LAK on r2SCAN geometries predicts that Te-doped 4H-SiC (P6₃mc, 1.0×10²¹ cm⁻³, 2.08% of Si sites substituted) (ordered array of neutral impurities on hexagonal (h) sites, 4 nearest-neighbor C, pure host's r2SCAN lattice, local symmetry 3m, spin-orbit coupling neglected) (remark: not checked against measurements; another form is close in energy, and other methods may prefer it) has a ΔEV on doping (host-core aligned) of -0.038 eV, a valence-band-edge spectral weight after doping of 98 % and a Te character at the top of the valence band of 0.6 %.

r2SCAN+rVV10//rev-vdW-DF2 predicts that the reaction CH3C(CH)O* → CH3C(C)O* + H* on Ru(10-15) (remark: not checked against measurements) has a reaction energy with each species adsorbed separately of -0.91 eV.

PBE0-D3(BJ)//ωB97X-D3(BJ) gives the electron-induced dipolar dissociation of gaseous HfH2Cl into Cl⁻ and HfH2⁺ (remark: not checked against measurements) a 0 K thermochemical threshold energy of 8.94 eV.

r2SCAN+rVV10 gives the etch step *W + *OH + HF(g) → *W-F + H2O(g) (HF turning OH into H2O; once the site has reacted with 1 HF) on W(110), with half a layer of O in threefold hollows (2×1) (1.13 nm² cell) (remark: not checked against measurements; a better way to the gas may need less) a desorption energy (E_des) of the gas-phase product of 1.17 eV.

transition-state theory on r2SCAN+rVV10 gives the reaction O-H* + RuO4 → O-RuO3(OH)* at a full inhibitor layer of acetic acid (bound by AcOH + OH* → C2H3O2* + H2O; 3.4 per nm²) on amorphous SiO2 with 4.1 OH per nm² (1.45 nm² cell, gas at 10 Pa) (remark: not checked against measurements; one patch of a glass that a learned potential made; the product can fall back, so it assumes a further step that takes 1 s; the slab has a lower form; with estimated vibrations) a log10 of the net turnover frequency in s⁻¹ at 150 °C, neglecting competing reactions of -24.8, a log10 of the net turnover frequency in s⁻¹ at 250 °C, neglecting competing reactions of -22.4 and a log10 of the net turnover frequency in s⁻¹ at 350 °C, neglecting competing reactions of -20.7.

scalar-relativistic LDA gives a pair of neutral Cu and I atoms in vacuum (lowest-energy electronic solution found, vs. two non-interacting atoms) (remark: not checked against measurements) an interaction energy at a separation of 0.3 Å of 9332.3 eV, an interaction energy at a separation of 0.35 Å of 6266.1 eV, an interaction energy at a separation of 0.4 Å of 4403.7 eV, an interaction energy at a separation of 0.45 Å of 3126.1 eV, an interaction energy at a separation of 0.5 Å of 2225.6 eV and an interaction energy at a separation of 0.6 Å of 1210.0 eV.

r2SCAN+rVV10 gives the α-PbO2-type polymorph of TiO2 with 2 Y-for-Ti and 2 Cl-for-O substitutions in 8 f.u. (lowest-energy configuration found, relaxed to zero stress, space group P-1) (remark: not checked against measurements; the α-PbO2-type cell is probably only metastable; the α-PbO2-type cell is partly reconstructed; the α-PbO2-type cell's phonons weren't tested) an average Ti bond length of 1.908 Å, an ECoN(Ti) of 4.7, an average Y bond length of 2.293 Å and an ECoN(Y) of 5.4.

r2SCAN predicts that an O vacancy holding one H (charge 0; as H on metal; the missing O was bonded to 3 In and 1 Zn; nearest metals In at 1.9 Å, Ga at 1.9 Å, In at 2.5 Å, In at 3.0 Å and Zn at 3.0 Å) in amorphous In-Ga-Zn oxide (In:Ga:Zn = 4:1:1) (remark: not checked against measurements; a learned potential made the glass; the structure isn't a minimum in HSE06; it may ionize in a larger cell; this form is never the stable one in HSE06) has an rms width of the whole ESR spectrum from In, Ga and H hyperfine coupling of 134.3 mT, a second-moment width √M2 of the full In, Ga and H ESR hyperfine envelope omitting the nucleus with the largest share of M2 of 46.7 mT and a participation ratio P of the spin distribution (~170-atom cell, whole cell = 1) of 0.053.

r2SCAN+rVV10//rev-vdW-DF2 predicts that the reaction HCN* → CH* + N* on Ir(111) precovered with 3.9 C per nm² (1.03 nm² cell) (remark: not checked against measurements; the search may have missed a lower arrangement of the layer) has a reaction energy with each species adsorbed separately of -0.32 eV.

DLPNO-CCSD(T)/CBS//B3LYP-D4 plus ωB97M-V/SMD solvation predicts that the aqueous-phase reaction of OH⁻ with Si(SiH3)(OH)F-SiH3 (Si cluster model) that breaks the Si-Si bond (3 additional explicit water molecules, 1 M etchant, associative mechanism) (remark: this method missed its lab check) has an effective activation Gibbs energy at 25 °C (maximum rise above the lowest preceding minimum, reactants included) of 52.9 kJ mol⁻¹ and a log10(k_Eyring/s⁻¹) per bond at 25 °C with 1 mol/L etchant of 3.5.

PBEsol predicts that tetragonal (P42/nmc) Hf0.5Zr0.5O2 doped with 12.5 at.% Ti (cation basis) (coherent with the (001) plane of the polar phase at +2% biaxial strain, in its own most stable orientation, one SQS supercell (Hf14Zr14Ti4O64)) (remark: the same calculation in r2SCAN+rVV10 missed its lab check; the tetragonal cell is distorted, and is tetragonal only on average) has an εr^S (static, mean) of 33.9, a static κ normal to the film at fixed strain, in-plane fourfold axis of 36.8, a smallest principal static relative permittivity, strain-clamped of 19.7, an intermediate principal static dielectric constant at constant strain of 36.5 and a largest principal static dielectric constant at fixed strain of 45.5.

r2SCAN with HSE06 band edges predicts that W at an interstitial site in sapphire (Al2O3) (Δμi = 0 for all elements, relative to the elemental phases) (remark: a lower state may be missing; an unsure finite-size correction; the guest may have taken a host atom's site; not checked against measurements) has an E_form (EF at midgap) of 9.75 eV and a defect charge state q (EF at midgap) of 3 e.

r2SCAN predicts that an O atom (bonded to 1 In and 2 Zn; 2.85 Å from the defect) at interstitial H (charge +1; as a hydroxyl; nearest metals In at 2.8 Å, Zn at 2.9 Å, In at 3.0 Å, Zn at 3.0 Å and In at 3.1 Å) in amorphous InGaZnO4 with a low mass density of 5.24 g cm⁻³ (remark: not checked against measurements; a learned potential made the glass; includes a lasting rearrangement of the glass; without the cell's charged background, about 0.2 eV higher per unit of positive charge; with the core hole its sign may differ) has an initial-state O 1s binding energy relative to the average for oxygen in the defect-free film of -1.06 eV and an initial-state O 1s core-level binding energy shift relative to the same atom in the defect-free structure of -0.12 eV.

PBEsol gives interstitial O at the asymmetric 61.9° grain boundary (1 -5 5)/(-7 -1 1) (Σ17) in bcc Mo (site ranked 3 of 60 from the most stable by a learned potential, 0.71 solute atoms per nm²) (remark: not checked against measurements; the solute changed the boundary's structure) a binding energy relative to the solute's most stable bulk Mo site, negative when bound of -2.30 eV.

RPBE//rev-vdW-DF2 predicts that C–H bond cleavage in adsorbed cyclopentadienyl to give cyclo[CCHCHCHCH]* + H* on Al/Sc-terminated Al3Sc(111) (remark: not checked against measurements) has a reaction energy with each species adsorbed separately of 0.31 eV.

DD-PBE0 on r2SCAN geometries gives amorphous As2Se3 with one added Au atom (q = -1 e, Fermi level in mid-gap, arithmetic mean over the global-minimum sites of the cells) (remark: not checked against measurements; a learned potential made the glass; the guest binds to a flaw of the glass in some cells) a solution energy relative to a free Au atom of -2.87 eV.

B2GP-PLYP-D3(BJ)//ωB97X-D3(BJ) predicts that the gas-phase dissociation SbH2(NMe2) → SbH(NMe2) + H (remark: not checked against measurements) has a bond dissociation energy D_0 of 2.55 eV.

r2SCAN gives cleavage fracture on (11-20) planes in TaN (P-6m2) (structure type WC, layer spacing d = 1.47 Å at the cleavage plane, two Ta–N-terminated surfaces) (remark: r2SCAN probably overstates the clean faces' magnetism) a rigid decohesion energy at an opening of 0.15 Å of 0.294 J m-2, a rigid decohesion energy at an opening of 0.3 Å of 1.011 J m-2, a rigid decohesion energy at an opening of 0.45 Å of 1.948 J m-2, a rigid decohesion energy at an opening of 0.55 Å of 2.621 J m-2, a rigid decohesion energy at an opening of 0.6 Å of 2.959 J m-2 and a rigid decohesion energy at an opening of 0.8 Å of 4.256 J m-2.

HSE06 predicts that a N-on-Si antisite defect in β-Si3N4 (P63/m) (charge 0, spin 1/2, about C1 symmetry, nucleus: Si with 4 N at 1.72 to 1.79 Å, 2.76 Å from the atom with the most spin) (remark: the isotropic part lacks core polarization) has a ²⁹Si isotropic hyperfine coupling constant of -4.40 MHz and a ²⁹Si anisotropic HFCC A_aniso (A∥ = A_iso + 2A_aniso) of -1.51 MHz.

PBE0-D3(BJ)/SMD//B3LYP-D4 with no outer waters gives the formation of [Co(C2H7NO)(H2O)4]²⁺ from [Co(H2O)6]²⁺ and C2H7NO with release of 2 H2O in aqueous solution (ligand, in any protonation state: ethanolamine) (remark: the same calculation in ωB97M-V/SMD missed its lab check; the method's mean absolute error on like measurements is 8.8 log units) a log₁₀ K_bind (25 °C) of 7.2.

transition-state theory on rev-vdW-DF2//r2SCAN+rVV10 (no better than guessing on published processes) predicts that the initial uptake of tricarbonyl(trimethylenemethane)ruthenium after the inhibitor 1,2,4-triazole (100 Pa; a full layer wherever it stays) on clean Ru(0001) vs. SiOCH modelled as methylated a-SiO2 with 2.8 Si-CH3/nm² and 1.4 OH/nm² (p_precursor = 10 Pa) (remark: this method missed its lab check on sticking probabilities; first steps on ideal surfaces, not a film's selectivity; one patch of a glass that a learned potential made; the limits are for a further step that takes 1 s or no time; the slab may have a lower form; this approach missed its lab check on selectivity; uptake on Ru(0001) may be too high; uptake on SiOCH may be too low) has a log10 uptake-rate ratio, Ru(0001) over SiOCH, at 250 °C (lower bound) of -0.1, a log10 uptake-rate ratio, Ru(0001) over SiOCH, at 350 °C (lower bound) of -1.4, an upper bound of log_10(r_Ru(0001)/r_SiOCH), r = uptake rate, at 250 °C of 2.3 and an upper bound of log_10(r_Ru(0001)/r_SiOCH), r = uptake rate, at 350 °C of 4.2.

ωB97M-V//ωB97X-D3(BJ) gives the gas-phase dissociation La(CF3)2⁺ (rearranged) → La(CF3) + CF3⁺ (remark: not checked against measurements; spin-contaminated) a D(0 K) of 8.18 eV.

PBE0-D3(BJ) on r2SCAN+rVV10 geometries gives the reaction Si-O + H2 → Si-H + H-O of one molecule with one Si-O bond in Si2N2O in the amorphous state (a single typical 1.65 Å bond between the attacked Si (bound to 1 O, 3 N) and the leaving O (bound to 2 Si, bond angle 115°)) (remark: a learned potential made the glass) a theoretical electronic gap of the cell at k = 0 before the gas molecule enters of 5.38 eV, a theoretical Eg (supercell, Γ, pre-reaction complex) of 5.37 eV, a theoretical Eg (Γ point, TS) of 5.08 eV and a theoretical HOMO–LUMO gap of the product cell at Γ of 5.41 eV.

ωB97X-D3(BJ) gives gaseous SnMe3(NH2)⁻ (doublet, anion of: amidotrimethyltin) (remark: the ion is at best metastable) an E_ZPE of 3.517 eV.